Cd2MgF6 (#164)
functional: LDA
bulk modulus B: 126 GPa

SnGe (#8)
functional: PBE+SOC
DOS near E_F (about ±0.4 eV): 0.131 states/eV per atom

Rb2GeSe3 (#12), -2.4% uniaxial strain along [001]
functional: PBEsol
distance from selenium to the furthest atom in its first coordination sphere: 2.442 Å
avg. transverse strain ε_T: 0.502 %

Mo2S3Se (#160), -2% biaxial strain in the (0001) plane
functional: GFN1-xTB (tight binding)
remark: doubtful: it relaxed to a cell whose proportions differ from the given one's by over 8%
strain energy E_s: 8.466 meV atom⁻¹
average in-plane stress (tensile positive): -3.858 GPa